Simulation summary

With DFT (LDA), we obtain for a (100) slab of MgSrSi (Pnma, no. 62) (7.7 Å thin film) a CBM depth below vacuum of 3.47 eV.

Calculations on a (010) slab of ordered Mg0.5Hg0.5S (Cm, no. 8) (8.2 Å thin film) with SCAN+rVV10 yield a CBM depth below vacuum of 4.24 eV.